Compound  Symmetry  System  Functional  Remark  Result
MgAg2SiSSe3  Cm, no. 8  (010) face, 16.2 Å film  N12-SX  -  electron affinity χ 3.80 eV
BaCuSnSb  Cmcm, no. 63  -  DFT (PBEsol)  -  lowest optical-branch frequency at the BZ center (negative for an imaginary mode) 23.98 cm⁻¹
Ca3PtAl3Sn2  P-62m, no. 189  (10-10) face, 18.8 Å film  DFT (PBEsol)  -  calculated bandgap 0.00 eV
Sr2TiPtO6  I4/m  -  hybrid DFT (HSE06)  -  E_form -2.42 eV per atom
Y6PdBi2  P-62m, no. 189  (10-10) face, 14.5 Å film  PET-MAD-S 1.6 (machine-learned potential)  -  surface energy 0.91 J m⁻²
InCoTiSe3  P21/m, no. 11  Co_{i}^×, 36-atom cell  hybrid DFT (HSE06)  -  DOS within ~0.4 eV of EF 0.098 states/eV per atom; spin polarisation of the electronic states near the Fermi level -30.98 %; cell spin magnetic moment 12.97 μ_B; largest single-site spin moment (m_max) 1.969 μ_B
ordered Sr0.5Ca0.5GeN  P21/m, no. 11  -  HSEsol  -  DOS within ~0.4 eV of EF 0.154 states/eV per atom
ZrTa2AlC2  P63/mmc, no. 194  V_{Zr}^×, 48-atom cell  DFT (r2SCAN)  doubtful: the average over energy may be far from the value at the Fermi level itself, and can even change the other way  DOS within ~0.4 eV of EF 0.264 states/eV per atom
AgSnF6  P-1, no. 2  V_{Sn}^×, 32-atom cell, from the pure elements  DFT (LDA)  doubtful: it includes the strain energy of another functional's geometry  E_form 11.25 eV
In8Te3Se3S2  Pm  -  r2SCAN+D3(BJ)  -  lattice constant a 7.084 Å; unit-cell parameter b 4.101 Å; c-axis lattice parameter 17.32 Å
Fe2Pd9Bi  P4/mmm  Pt substituting for Pd (site 2 of 4), 1 in 18  DFT (PBEsol)  -  ΔE_sub -0.17 eV
CuAg3Cd2Si2S4Te4  C2, no. 5  -  DFT (PBEsol)  -  mixing enthalpy with respect to Fmm2 Cu2CdSiS2Te2 and Fmm2 Ag2CdSiS2Te2 3.083 meV/atom
Mg3Au2InGe3  Cm  -  MACE-MPA-0 (machine-learned potential)  -  VRH shear modulus G 11.29 GPa; Hill-averaged Young's modulus 31.77 GPa; Γ-point frequency of the computational cell's topmost phonon branch 228.5 cm⁻¹; VRH Poisson's ratio 0.407; longitudinal wave velocity of the polycrystalline aggregate 3.181 km/s; polycrystalline transverse sound velocity 1.262 km/s
La3BiSe2  P-3m1, no. 164  -  DFT (LDA)  -  DOS within ~0.2 eV of EF 0.430 states/eV per atom
ordered ZnSe0.5Te0.375S0.125  R3m, no. 160  -  hybrid DFT (HSE06)  -  mixing enthalpy with respect to R3m Zn2SeTe and R3m Zn2SeS 12.40 meV/atom
SrLa4Ag5  -  thin (110)-oriented layer, about 8 Å thick, with Zn for the outermost Ag  DFT (r2SCAN)  -  DOS within ~0.2 eV of EF 1.128 states/eV per atom
Ga2SSe2  Cm  -  DFT (r2SCAN)  -  volume per atom 24.3 Å3/atom
ordered In0.75Al0.25As0.5Sb0.5  Pmm2, no. 25  In_{Sb}^× (next to 4 In), 32-atom cell, from the pure elements  DFT (r2SCAN)  -  E_form 1.38 eV
PtNiCuAl  Pmmm, no. 47  H_{i}^×, 32-atom cell, from the pure elements  DFT (r2SCAN)  -  E_form 0.34 eV
LaY3Ni4O10  Pm, no. 6  -  hybrid DFT (HSE06)  -  VRH shear modulus G 64.68 GPa; Hill-averaged Young's modulus 171.2 GPa; mixing enthalpy with respect to P42/m La2Ni2O5 and P42/m Y2Ni2O5 9.849 meV/atom; VRH Poisson's ratio 0.323; longitudinal wave velocity of the polycrystalline aggregate 6.285 km/s; polycrystalline transverse sound velocity 3.213 km/s
Ca3TaO6  R-3, no. 148  V_{Ta}^× (site 2 of 2), 40-atom cell  DFT (PBEsol)  -  DOS within ~0.4 eV of EF 0.108 states/eV per atom
NbMo  Pm-3m, no. 221  Hf_{Nb}, 25% Hf  TPSS  -  DOS within ~0.4 eV of EF 0.995 states/eV per atom
GeSi2  P2/m, no. 10  V_{Ge}^× (site 2 of 2), 48-atom cell, Ge-rich  vdW-DF3-opt1  doubtful: it includes the strain energy of another functional's geometry  E_form 3.32 eV
Ca3ZnAl3Ge2  P31m  Cu substituting for Ge, 1 in 6  DFT (r2SCAN)  -  ΔE_sub 1.23 eV